Simulation summary

Calculations on IrNiRu₂Cu₂ in C2/m with r2SCAN (remark: doubtful: it includes the strain energy of another functional's geometry) yield a mixing enthalpy with respect to P3̄m1 IrNi₃Cu₂ and P3̄m1 IrRu₃Cu₂ of 39.75 meV per atom.